Computed values

CaMg3Rh4N4 (space group I4/mmm) by r²SCAN => E_f -0.43 eV/atom
monoclinic HgMg3S2Te2 (space group Cm) by PET-OMat-S (machine-learned potential) => highest phonon frequency at q = 0 for the cell used in the calculation 351.7 cm-1